Crystal; Symmetry; Case; Functional; Remark; Result
monoclinic Ba2LaZrO6; C2/m; neutral lanthanum on the barium site, 30-atom cell, μi = μi(pure element); HSE06; doubtful: it includes the strain energy of another functional's geometry; defect formation enthalpy ΔHf -4.5 eV
tetragonal Li2BaNb2O7; I4/mmm; neutral niobium on the lithium site, 24-atom simulation cell; r2SCAN; doubtful: the moment doesn't fit the electron count, so bands are partly filled on this k-mesh; "net spin magnetization integrated over the cell 0.751 μB; largest on-site spin moment 0.273 μB"
(110) tetragonal MgWRh2 surface; P4/mmm; 4.0 Å thick film; HISS; -; work function Φ 4.5 eV
CaGa2As2O7; R32; N substituting for O (2-fold site), 1 in 21; HSE06; -; "calculated widest DOS gap near the Fermi level EF 2.468 eV; calculated HOMO-LUMO energy gap ΔEHL 2.468 eV; net spin magnetization integrated over the cell 1 μB; largest on-site spin moment 0.684 μB"
tetragonal In2GaAlAs4; I-42m; silicon on the gallium site, 1 in every 5 substituted; r2SCAN+rVV10; doubtful; substitutional energy 1.5 eV
LiSbS; P21/m; (100) surface, 8.8 Å film; r2SCAN; -; "mean NN distance 2.417 angstrom; slab thickness d between the centres of the outermost atoms 6.746 angstrom; minimum distance between any two atoms 2.367 angstrom"
(100) monoclinic PtNi2 surface; C2/m; 7.7 Å thick film; N12; -; work function Φ 4.5 eV
monoclinic Mg15Rh3CuHg2; C2/m; -; LDA; -; average DOS within approximately ±0.4 eV of the Fermi level 0.426 states/eV per atom
Mg4PtCu; I422; neutral Cu vacancy, 48-atom cell, from the pure elements; PET-OMAD-S (machine-learned potential); -; defect formation enthalpy ΔHf 0.8 eV
orthorhombic Hf2Zr2SiC2; Cmcm; -; AM05; doubtful: it includes the strain energy of another functional's geometry; enthalpy of formation -0.8 eV/atom
cubic Y4AsSe3; Pm-3m; neutral yttrium interstitial, 32-atom cell, μi = μi(pure element); PET-OMat-S (machine-learned potential); -; defect formation enthalpy ΔHf 5.6 eV
Ra2AuO3; Immm; (001) surface, 20.1 Å film; HSE06; -; calculated energy band gap 0.0 eV
YMn2B2; I4/mmm; Al substituting for B, 1 in 10; r2SCAN; -; substitutional energy 1.2 eV
trigonal Mg4TaNbO9; P3c1; -; r2SCAN; -; V/N 11 Å3/atom
MgSnSi2O6; R3; sheet, 3 layers; r2SCAN-L; doubtful; ionization energy 2.6 eV
orthorhombic Fr2Pd3Te4; Fmmm; -; r2SCAN; -; V/N 35 Å3/atom